Calculated properties

formula; symmetry; case; functional; remark; result
LiNbO3-type ZnSnO3; R3c, no. 161; self-trapped hole polaron; r2SCAN; -; "polaron binding energy 0.37 eV; height of the level above the top of the valence band 1.02 eV; energy cost of the lattice distortion 0.65 eV"
C4H7ClN2Na2O4S; Imma; self-trapped electron; r2SCAN+rVV10; -; "polaron binding energy 0.39 eV; energy level below the conduction band minimum 1.42 eV; energy cost of the lattice distortion 1.03 eV; hopping barrier 0.22 eV"
pyrophyllite dehydroxylate (Al2Si4O11); -; self-trapped electron polaron; r2SCAN+rVV10; no self-trapped carrier was found; polaron binding energy 0.00 eV
trigonal CsY(SeO4)2; P-3m1, no. 164; self-trapped hole polaron; r2SCAN; The perfect crystal gains by a distortion that a defect or a carrier set off in another calculation, so it is probably unstable at 0 K, and these numbers are for the undistorted form; "polaron binding energy 1.25 eV; height of the level above the top of the valence band 2.85 eV; energy cost of the lattice distortion 1.60 eV; hopping barrier 0.36 eV"
CuAu-ordered GaAlN2; -; self-trapped hole polaron; r2SCAN; no self-trapped carrier was found; polaron binding energy 0.00 eV
rhombohedral NaLuS2; R-3m, no. 166; self-trapped hole polaron; r2SCAN; no self-trapped carrier was found; polaron binding energy 0.00 eV
cubic Mg2GeO4; Fd-3m, no. 227; self-trapped electron polaron; r2SCAN; no self-trapped carrier was found; polaron binding energy 0.00 eV
trigonal SrMg2As2; P-3m1, no. 164; self-trapped electron polaron; r2SCAN+rVV10; no self-trapped carrier was found; polaron binding energy 0.00 eV
monoclinic InSbSe; Pm, no. 6; self-trapped electron polaron; r2SCAN+rVV10; no self-trapped carrier was found; polaron binding energy 0.00 eV
triclinic CuZn3InS5; P1, no. 1; self-trapped electron polaron; r2SCAN; no self-trapped carrier was found; polaron binding energy 0.00 eV
defect chalcopyrite CdAl2Te4; I-4; self-trapped electron; r2SCAN+rVV10; no self-trapped carrier was found; polaron binding energy 0.00 eV
3C-SiC; -; self-trapped electron polaron; r2SCAN; no self-trapped carrier was found; polaron binding energy 0.00 eV